First-principles data

## AlPtMo₃Nb₃ (space group R3, No. 146)
SCAN results
DOS within ~0.2 eV of EF: 1.146 states/eV per atom

## TaWMoRu (space group F-43m), +3% biaxial strain in the (001) plane, other dimensions held
DFT (PBE) results
DOS within ~0.2 eV of EF: 0.865 states/eV per atom
average Fermi velocity: 3.482 10⁵ m/s
E(ε) − E(0): 52.21 meV/atom
average in-plane stress (tensile positive): 16.11 GPa

## AlCu₂Ni (space group P2/m, No. 10), +0.5% biaxial strain in the (001) plane
DFT (PBE) results
DOS within ~0.2 eV of EF: 0.458 states/eV per atom
average Fermi velocity: 5.247 10⁵ m/s
E(ε) − E(0): 0.251 meV/atom

## rock-salt InSb (space group Fm-3m), +1.5% biaxial strain in the (001) plane
DFT-LDA results
DOS within ~0.2 eV of EF: 0.603 states/eV per atom
average Fermi velocity: 10.29 10⁵ m/s
average in-plane stress (tensile positive): 1.866 GPa

## RuFe₇ (space group P6̄m2, No. 187)
rev-vdW-DF2 results
DOS within ~0.2 eV of EF: 1.186 states/eV per atom

## NiFe₃B₂ (space group Fmm2, No. 42)
DFT-LDA results
DOS within ~0.2 eV of EF: 1.027 states/eV per atom
spin polarisation in the vicinity of the Fermi level: -28.87 %
largest atomic spin magnetic moment: 1.559 μ_B

## Bi₃AlSc₂ (space group P6̄m2, No. 187)
PW91 results
DOS within ~0.2 eV of EF: 0.357 states/eV per atom

## B₃AlN₂As₂ (space group P3m1, No. 156)
DFT-LDA results
DOS within ~0.2 eV of EF: 0.029 states/eV per atom

## LiTi3S6 (space group P-3m1)
r²SCAN+rVV10 results
DOS within ~0.2 eV of EF: 0.341 states/eV per atom

## yttrium nickel borocarbide (space group I4/mmm, No. 139), -1% biaxial strain in the (001) plane
DFT (PBE) results
DOS within ~0.2 eV of EF: 0.504 states/eV per atom
E(ε) − E(0): 2.021 meV/atom
average in-plane stress (tensile positive): -2.868 GPa

## Ni4GeSn (space group P-6m2)
r2SCAN meta-GGA results
DOS within ~0.2 eV of EF: 0.602 states/eV per atom

## NbZr2O6 (space group Immm), -1.6% biaxial strain in the (001) plane
LAK results
DOS within ~0.2 eV of EF: 0.658 states/eV per atom
E(ε) − E(0): 7.700 meV/atom
average in-plane stress (tensile positive): -6.735 GPa